Simulation summary

Ag3Pd in No. 221 by MACE-MPA-0 (machine-learned potential) → energy of mixing from Ag and Pd in the Fm-3m structure -60.02 meV/atom
AgPd3 in No. 221 by DFT (PBE) (remark: doubtful) → energy of mixing from Ag and Pd in the Fm-3m structure -12.56 meV/atom